Calculated properties

We ran ωB97X-D3(BJ) on the gas-phase ligand exchange Ta((CH3)3CN)(N(CH3)2)3 + BCl3 → Ta((CH3)3CN)(N(CH3)2)2Cl + BCl2N(CH3)2 and found that its Ta-N distance (reacting bond in the first reactant) is 2.00 Å, its Ta-N Mayer bond order (reacting bond in the first reactant) is 1.06, its Hirshfeld charge on the Ta in the first reactant is 0.67 e, its B-Cl distance (reacting bond in the second reactant) is 1.74 Å, its B-Cl Mayer bond order (reacting bond in the second reactant) is 1.33 and its Hirshfeld charge on the B in the second reactant is 0.16 e.